CV2 in P-3m1, +1.2% axial strain in the [11-20] direction / LDA (remark: doubtful: the cells may differ in a second way, such as a distortion that only some of them made, so their differences needn't come from the stated change) / density of states within about 0.2 eV of the Fermi level 0.494 states/eV per atom / mean Fermi velocity 3.642 10⁵ m/s / energy relative to the unstrained cell -6.876 meV/atom / uniaxial stress, positive in tension -1.887 GPa
Pt7Ni2 in P-31m, at 5 GPa / HSE06 / density of states within about 0.2 eV of the Fermi level 0.500 states/eV per atom / largest spin moment on one atom 1.476 μB
Ti6O in P-31m, +2% uniaxial strain along [11-20] / HISS / density of states within about 0.2 eV of the Fermi level 0.445 states/eV per atom / energy relative to the unstrained cell 4.088 meV/atom / uniaxial stress, positive in tension 4.309 GPa
Ba2SrCaCu in P4/mmm / HSE06 / density of states within about 0.2 eV of the Fermi level 0.907 states/eV per atom
MnPt5 in P4/mmm / MGGAC (remark: not the ground state) / density of states within about 0.2 eV of the Fermi level 1.142 states/eV per atom / spin polarisation near the Fermi level 2.18 % / largest spin moment on one atom 4.082 μB
molybdenum diarsenide in C2/m, under biaxial strain of -0.8% in the (001) plane / r2SCAN+SOC / density of states within about 0.2 eV of the Fermi level 0.301 states/eV per atom
Pd2CuIn in P4/mmm, on the lattice of Ag2CuIn / HSE06 / density of states within about 0.2 eV of the Fermi level 0.260 states/eV per atom
VTe2 in P-3m1, +1.2% shear strain between [1-100] and [0001] / r2SCAN+SOC (remark: doubtful: the cells may be in different spin or electronic states, so their differences needn't come from the stated change) / density of states within about 0.2 eV of the Fermi level 0.705 states/eV per atom / largest spin moment on one atom 1.671 μB
ZrNi2Ag3 in P6/mmm, on the lattice of ZrNi2Zn3 / PBEsol / density of states within about 0.2 eV of the Fermi level 0.562 states/eV per atom / largest spin moment on one atom 0.000 μB
CdI2-type zirconium(IV) telluride / LDA / density of states within about 0.2 eV of the Fermi level 0.323 states/eV per atom / mean Fermi velocity 4.386 10⁵ m/s
NbCd3 in Pm-3m / N12 / density of states within about 0.2 eV of the Fermi level 0.455 states/eV per atom / mean Fermi velocity 4.520 10⁵ m/s
WRuCu2 in Ama2 / mTASK (remark: doubtful) / density of states within about 0.2 eV of the Fermi level 0.594 states/eV per atom
SrMgPdGe2 in I-4m2, +3% shear strain between [100] and [001] / HSE06 / density of states within about 0.2 eV of the Fermi level 0.271 states/eV per atom / energy relative to the unstrained cell 3.206 meV/atom / shear stress 1.597 GPa
Zr3Ti3Ge2As in P-62m, under biaxial strain of +2% in the (0001) plane / HISS / density of states within about 0.2 eV of the Fermi level 0.265 states/eV per atom / mean in-plane stress, positive in tension 4.542 GPa
TiMoRu3Co3 in P-4m2 / r2SCAN+rVV10 / density of states within about 0.2 eV of the Fermi level 0.965 states/eV per atom
TiAl5 in C2/m, constrained to the NiAl5 lattice / mBEEF / density of states within about 0.2 eV of the Fermi level 0.608 states/eV per atom